Simulation summary

1. As1 Na2 O4 Rb1 (I-42m): r2SCAN meta-GGA mean Bader basin volume (Rb) 24.7 Å³, mean Bader basin volume (Na) 9.2 Å³, mean Bader basin volume (As) 8.1 Å³, mean Bader basin volume (O) 18.4 Å³
2. Ca2 Ir1 Zn3 (P63/mmc): r2SCAN meta-GGA mean Bader basin volume (Ca) 13.7 Å³, mean Bader basin volume (Ir) 27.9 Å³, mean Bader basin volume (Zn) 18.7 Å³
3. Ga2 Si1 Y1 (P4/mmm): r2SCAN meta-GGA mean Bader basin volume (Y) 14.7 Å³, mean Bader basin volume (Ga) 19.2 Å³, mean Bader basin volume (Si) 22.1 Å³
4. NiSc7Br12 (R-3): r²SCAN+rVV10 mean Bader basin volume (Ni) 27.7 Å³, mean Bader basin volume (Sc) 11.6 Å³, mean Bader basin volume (Br) 34.0 Å³
5. C10H4F2I2N2 (C2/c): r²SCAN+rVV10 mean Bader basin volume (C) 9.8 Å³, mean Bader basin volume (H) 7.0 Å³, mean Bader basin volume (N) 15.8 Å³, mean Bader basin volume (I) 45.0 Å³, mean Bader basin volume (F) 15.0 Å³
6. Ir3 Mn1 Zn2 (Cmmm): r2SCAN meta-GGA mean Bader basin volume (Mn) 9.0 Å³, mean Bader basin volume (Ir) 17.7 Å³, mean Bader basin volume (Zn) 9.6 Å³
7. Ge1 Hf1 Mn1 (I4/mmm): r2SCAN meta-GGA mean Bader basin volume (Hf) 15.3 Å³, mean Bader basin volume (Mn) 13.3 Å³, mean Bader basin volume (Ge) 21.7 Å³
8. Sn1 Ti1 Zr3 (P21/c): r2SCAN meta-GGA mean Bader basin volume (Zr) 20.4 Å³, mean Bader basin volume (Ti) 17.4 Å³, mean Bader basin volume (Sn) 29.7 Å³
9. Cr8 Si8 Ta3 (Pnma): r2SCAN meta-GGA mean Bader basin volume (Ta) 13.9 Å³, mean Bader basin volume (Cr) 10.8 Å³, mean Bader basin volume (Si) 15.3 Å³
10. Cr1 Cu1 Pt2 (I4/mmm): r2SCAN meta-GGA mean Bader basin volume (Cr) 9.6 Å³, mean Bader basin volume (Pt) 17.8 Å³, mean Bader basin volume (Cu) 10.6 Å³
11. H1 Rh1 V1 (P4/mmm): r2SCAN meta-GGA mean Bader basin volume (V) 9.4 Å³, mean Bader basin volume (Rh) 16.1 Å³, mean Bader basin volume (H) 3.3 Å³
12. Ge1 Te4 U1 (Cmc21): r²SCAN+rVV10 mean Bader basin volume (U) 21.7 Å³, mean Bader basin volume (Ge) 21.7 Å³, mean Bader basin volume (Te) 37.7 Å³
13. As1 Bi1 O5 Sr1 (P-1): r2SCAN meta-GGA mean Bader basin volume (Sr) 16.7 Å³, mean Bader basin volume (Bi) 21.1 Å³, mean Bader basin volume (As) 7.9 Å³, mean Bader basin volume (O) 16.1 Å³
14. ScPd2Sb (I4/mmm): r2SCAN meta-GGA mean Bader basin volume (Sc) 10.6 Å³, mean Bader basin volume (Pd) 19.1 Å³, mean Bader basin volume (Sb) 22.1 Å³
15. F5 Sb1 Sn1 (Pbcm): r²SCAN+rVV10 mean Bader basin volume (Sn) 20.6 Å³, mean Bader basin volume (Sb) 18.9 Å³, mean Bader basin volume (F) 14.3 Å³
16. K2 S1 Sb2 Sc2 (I4/mmm): r²SCAN+rVV10 mean Bader basin volume (K) 24.3 Å³, mean Bader basin volume (Sc) 12.0 Å³, mean Bader basin volume (Sb) 55.8 Å³, mean Bader basin volume (S) 26.0 Å³
17. Cu1 Ga1 Ni1 Pd1 (I-4m2): r2SCAN meta-GGA mean Bader basin volume (Ni) 11.8 Å³, mean Bader basin volume (Pd) 15.8 Å³, mean Bader basin volume (Cu) 11.1 Å³, mean Bader basin volume (Ga) 11.7 Å³
18. Fe1 Pt1 Rh2 (P4/mmm): r2SCAN meta-GGA mean Bader basin volume (Fe) 9.7 Å³, mean Bader basin volume (Rh) 14.5 Å³, mean Bader basin volume (Pt) 16.8 Å³
19. Nb5 Zn1 (P4/mmm): r2SCAN meta-GGA mean Bader basin volume (Nb) 17.6 Å³, mean Bader basin volume (Zn) 15.8 Å³
20. Zn7Al6 (R-3m): r2SCAN meta-GGA mean Bader basin volume (Zn) 15.5 Å³, mean Bader basin volume (Al) 15.3 Å³
21. Cr4 Ge5 Sc2 (Ibam): r2SCAN meta-GGA mean Bader basin volume (Sc) 11.0 Å³, mean Bader basin volume (Cr) 12.4 Å³, mean Bader basin volume (Ge) 20.6 Å³
22. Ag1 Ca1 Mg4 (Pmma): r2SCAN meta-GGA mean Bader basin volume (Ca) 17.6 Å³, mean Bader basin volume (Mg) 18.5 Å³, mean Bader basin volume (Ag) 55.5 Å³
23. Mg3RhAg (Cmcm): r2SCAN meta-GGA mean Bader basin volume (Mg) 6.8 Å³, mean Bader basin volume (Rh) 35.8 Å³, mean Bader basin volume (Ag) 29.9 Å³
24. Ba1 Eu1 Fe2 O5 (P4/mmm): r²SCAN+U mean Bader basin volume (Ba) 21.5 Å³, mean Bader basin volume (Eu) 15.2 Å³, mean Bader basin volume (Fe) 9.2 Å³, mean Bader basin volume (O) 12.6 Å³